Task: estimate the HSE06 result for the S–S complex (S_C–S_C) in cubic carbon (Fd-3m, No. 227) (charge +1, spin 1/2, about C2h symmetry, nucleus: C with 4 C at 1.52 to 1.56 Å, 2.91 Å from the atom with the most spin, mean of 4 alike).
Answer: principal ¹³C hyperfine coupling constant of smallest magnitude 10.6 MHz, principal ¹³C hyperfine coupling constant of intermediate magnitude 10.8 MHz, ¹³C hyperfine principal value Azz (largest in magnitude) 12.1 MHz and core polarisation term of the ¹³C isotropic HFCC 0.10 MHz

Task: estimate the HSE06 result for the Al–Cl complex (Al_Si–Cl_C) in 4H-silicon carbide (P63mc, No. 186) (4H polytype, charge -1, spin 1/2, on the hexagonal site of C and the quasi-cubic site of Si, about C1 symmetry, nucleus: C with 4 Si at 1.84 to 1.90 Å, 1.84 Å from the atom with the most spin).
Answer: principal ¹³C hyperfine coupling constant of smallest magnitude 31.4 MHz, principal ¹³C hyperfine coupling constant of intermediate magnitude 31.8 MHz, ¹³C hyperfine principal value Azz (largest in magnitude) 37.2 MHz and core polarisation term of the ¹³C isotropic HFCC -0.07 MHz